- amorphous In-Ga oxide (In:Ga = 2:1), In atom (bonded to 6 O; 2.85 Å from the defect) at interstitial H (charge -1; as H on metal; nearest metals Ga at 1.6 Å, In at 2.5 Å, In at 2.8 Å, In at 3.0 Å and Ga at 3.2 Å): LAK on r²SCAN geometries (remark: such values missed their lab check, which had only other elements; a learned potential made the glass; usually not the lowest form at this charge) quadrupole coupling constant C_Q of ¹¹⁵In 284 MHz
- amorphous oxide of In and Zn in the atomic ratio 1:1, In atom (bonded to 6 O; 3.30 Å from the defect) at an O vacancy holding two H (charge +2; as one H on metal and a hydroxyl; the missing O was bonded to 3 In; nearest metals In at 1.9 Å, In at 2.3 Å, In at 2.7 Å, Zn at 3.3 Å and Zn at 3.4 Å): HSE06 on r²SCAN geometries (remark: such values missed their lab check, which had only other elements; a learned potential made the glass; includes a lasting rearrangement of the glass) quadrupole coupling constant C_Q of ¹¹⁵In 116 MHz
- amorphous In-Ga-Zn-O (In:Ga:Zn = 3:2:1), In atom (bonded to 6 O; 3.26 Å from the defect) at an O vacancy with two H 2.1 and 4.1 Å away (charge +2; as one H on metal and a hydroxyl; the missing O was bonded to 1 In and 2 Ga; the metals nearest to the vacant site are Ga at 2.4 Å, In at 2.5 Å, Ga at 2.6 Å, In at 3.2 Å and In at 3.3 Å): HSE06 on r²SCAN geometries (remark: such values missed their lab check, which had only other elements; a learned potential made the glass) quadrupole coupling constant C_Q of ¹¹⁵In 159 MHz
- amorphous In-Ga-Zn-O (In:Ga:Zn = 3:1:2), In atom (neighbours O at 2.08, 2.16, 2.20 and 2.29 Å; H at 1.79 Å; nearest metal In at 3.01 Å; 1.79 Å from the defect) at an O vacancy holding two H (charge 0; as two H on metals; the missing O was bonded to 4 In; nearest metals In at 2.1 Å, In at 2.2 Å, In at 2.5 Å, In at 2.5 Å and Ga at 3.6 Å): LAK on r²SCAN geometries (remark: such values missed their lab check, which had only other elements; a learned potential made the glass) quadrupole coupling constant C_Q of ¹¹⁵In -229 MHz, EFG asymmetry parameter η 0.67
- amorphous In$_{2}$O$_{3}$, In atom (bonded to 6 O; 3.35 Å from the defect) at an O vacancy holding two H (charge 0; as two H on metals; the missing O was bonded to 3 In; nearest metals In at 2.2 Å, In at 2.3 Å, In at 2.4 Å, In at 3.2 Å and In at 3.2 Å): HSE06 on r²SCAN geometries (remark: such values missed their lab check, which had only other elements; a learned potential made the glass) quadrupole coupling constant C_Q of ¹¹⁵In -150 MHz
- amorphous oxide of In and Ga in the atomic ratio 3:1, In atom (bonded to 7 O; to 6 O without the defect; 3.43 Å from the defect) at interstitial H (charge -1; as a hydroxyl; nearest metals Ga at 2.3 Å, In at 2.6 Å, In at 2.8 Å, Ga at 3.0 Å and In at 3.3 Å): LAK on r²SCAN geometries (remark: such values missed their lab check, which had only other elements; a learned potential made the glass; the structure isn't a minimum in HSE06; it may ionize in a larger cell; metals trap two of the electrons, and in HSE06 such forms are almost never as stable as charge +1; includes a lasting rearrangement of the glass) quadrupole coupling constant C_Q of ¹¹⁵In -292 MHz
- amorphous oxide of In and Zn in the atomic ratio 5:1, In atom (bonded to 6 O; 3.76 Å from the defect) at an O vacancy holding one H (charge -1; as H on metal; the missing O was bonded to 4 In; nearest metals In at 2.0 Å, In at 2.2 Å, In at 2.3 Å, In at 2.4 Å and Zn at 3.3 Å): DFT (r2SCAN) (remark: such values missed their lab check, which had only other elements; a learned potential made the glass; it may ionize in a larger cell; metals trap two of the electrons, and in HSE06 such forms are almost never as stable as charge +1) quadrupole coupling constant C_Q of ¹¹⁵In 169 MHz, EFG asymmetry parameter η 0.49
- amorphous In-Ga-Zn-O (In:Ga:Zn = 2:3:1), In atom (bonded to 5 O; to 6 O without the defect; 2.86 Å from the defect) at an O vacancy with one H 2.9 Å away (charge -1; as H on metal; the missing O was bonded to 2 In and 2 Ga; the metals nearest to the vacant site are Zn at 0.9 Å, In at 2.2 Å, In at 2.4 Å, Ga at 2.6 Å and Zn at 3.4 Å): LAK on r²SCAN geometries (remark: such values missed their lab check, which had only other elements; a learned potential made the glass; metals trap two of the electrons, and in HSE06 such forms are almost never as stable as charge +1) quadrupole coupling constant C_Q of ¹¹⁵In -155 MHz